First-principles data

the (1 1 0) Mg2La3In4 surface [C2/m, #12] (d_slab = 9.0 Å) was studied in r²SCAN+SOC (remark: doubtful: it includes the strain energy of another functional's geometry), where its γ_surf equals 0.82 J/m^2.